| formula | space group | theory | result |
|---|---|---|---|
| Na2TlPSe4 | No. 114 | r2SCAN+rVV10 | mean Bader basin volume (Na) 9.8 Å³; mean Bader basin volume (Tl) 29.9 Å³; mean Bader basin volume (P) 14.8 Å³; mean Bader basin volume (Se) 34.7 Å³ |
| yttrium tin sulfide Y5SnS5 | No. 12 | r2SCAN+rVV10 | mean Bader basin volume (Y) 15.4 Å³; mean Bader basin volume (Sn) 36.9 Å³; mean Bader basin volume (S) 31.5 Å³ |
| C8H6N4 | No. 2 | r2SCAN+rVV10 | mean Bader basin volume (C) 10.0 Å³; mean Bader basin volume (H) 6.0 Å³; mean Bader basin volume (N) 15.1 Å³ |
| SrZn2 | P63/mmc | r2SCAN meta-GGA | mean Bader basin volume (Sr) 20.2 Å³; mean Bader basin volume (Zn) 23.3 Å³ |
| AgSbH2Cl8 | No. 12 | r2SCAN+rVV10 | mean Bader basin volume (Ag) 19.6 Å³; mean Bader basin volume (Sb) 12.3 Å³; mean Bader basin volume (H) 3.9 Å³; mean Bader basin volume (Cl) 30.0 Å³ |
| Zr10Ga6N | P-31m | r2SCAN meta-GGA | mean Bader basin volume (Zr) 16.5 Å³; mean Bader basin volume (Ga) 24.1 Å³; mean Bader basin volume (N) 13.0 Å³ |
| Fr6Po2O | No. 164 | r2SCAN+rVV10 | mean Bader basin volume (Fr) 43.6 Å³; mean Bader basin volume (Po) 64.9 Å³; mean Bader basin volume (O) 18.8 Å³ |
| intermetallic LaAu2Al | No. 166 | r2SCAN meta-GGA | mean Bader basin volume (La) 22.3 Å³; mean Bader basin volume (Au) 29.2 Å³; mean Bader basin volume (Al) 10.0 Å³ |
| BaIr2In2 | I4/mmm | r2SCAN meta-GGA | mean Bader basin volume (Ba) 24.6 Å³; mean Bader basin volume (Ir) 26.6 Å³; mean Bader basin volume (In) 19.8 Å³ |
| lanthanum iridium aluminum silicide La2Ir3AlSi4 | No. 115 | r2SCAN meta-GGA | mean Bader basin volume (La) 19.8 Å³; mean Bader basin volume (Ir) 24.3 Å³; mean Bader basin volume (Al) 7.8 Å³; mean Bader basin volume (Si) 14.9 Å³ |
| Eu2Os2Si2B | No. 12 | r2SCAN meta-GGA | mean Bader basin volume (Eu) 18.9 Å³; mean Bader basin volume (Os) 23.7 Å³; mean Bader basin volume (Si) 17.4 Å³; mean Bader basin volume (B) 11.3 Å³ |
| intermetallic Ba2SrBi2 | No. 36 | r2SCAN+rVV10 | mean Bader basin volume (Ba) 34.1 Å³; mean Bader basin volume (Sr) 23.3 Å³; mean Bader basin volume (Bi) 67.3 Å³ |
| intermetallic Sr3Ag4In4 | No. 71 | r2SCAN meta-GGA | mean Bader basin volume (Sr) 21.2 Å³; mean Bader basin volume (Ag) 29.6 Å³; mean Bader basin volume (In) 29.8 Å³ |
| magnesium uranium fluoride MgUF6 | No. 225 | r2SCAN+U | mean Bader basin volume (Mg) 4.5 Å³; mean Bader basin volume (U) 17.7 Å³; mean Bader basin volume (F) 17.3 Å³ |
| intermetallic Ta2PdPt9 | No. 123 | r2SCAN meta-GGA | mean Bader basin volume (Ta) 11.6 Å³; mean Bader basin volume (Pd) 14.4 Å³; mean Bader basin volume (Pt) 16.5 Å³ |
| intermetallic Y3Ru2Ir | No. 123 | r2SCAN meta-GGA | mean Bader basin volume (Y) 14.0 Å³; mean Bader basin volume (Ru) 24.6 Å³; mean Bader basin volume (Ir) 26.3 Å³ |
| TiNbCP | No. 186 | r2SCAN meta-GGA | mean Bader basin volume (Ti) 8.7 Å³; mean Bader basin volume (Nb) 12.0 Å³; mean Bader basin volume (C) 12.7 Å³; mean Bader basin volume (P) 18.9 Å³ |
| PdTeS | C2/m | r2SCAN meta-GGA | mean Bader basin volume (Pd) 17.3 Å³; mean Bader basin volume (Te) 28.4 Å³; mean Bader basin volume (S) 22.0 Å³ |
| intermetallic ScZr4Ru5 | No. 123 | r2SCAN meta-GGA | mean Bader basin volume (Sc) 10.2 Å³; mean Bader basin volume (Zr) 12.9 Å³; mean Bader basin volume (Ru) 21.9 Å³ |
| Rb2Au3Tl | Pmma | r2SCAN meta-GGA | mean Bader basin volume (Rb) 27.4 Å³; mean Bader basin volume (Au) 29.7 Å³; mean Bader basin volume (Tl) 34.3 Å³ |
| C18H13NO4 | No. 2 | r2SCAN+rVV10 | mean Bader basin volume (C) 9.6 Å³; mean Bader basin volume (H) 5.9 Å³; mean Bader basin volume (O) 16.9 Å³; mean Bader basin volume (N) 12.0 Å³ |
| lanthanum magnesium germanide LaMg2Ge2 | No. 123 | r2SCAN meta-GGA | mean Bader basin volume (La) 24.4 Å³; mean Bader basin volume (Mg) 8.8 Å³; mean Bader basin volume (Ge) 35.1 Å³ |
| lithium beryllium chloride Li4BeCl6 | No. 9 | r2SCAN meta-GGA | mean Bader basin volume (Li) 3.8 Å³; mean Bader basin volume (Be) 1.8 Å³; mean Bader basin volume (Cl) 34.3 Å³ |
| HfTi6Nb | Amm2 | r2SCAN meta-GGA | mean Bader basin volume (Hf) 22.7 Å³; mean Bader basin volume (Ti) 15.6 Å³; mean Bader basin volume (Nb) 27.9 Å³ |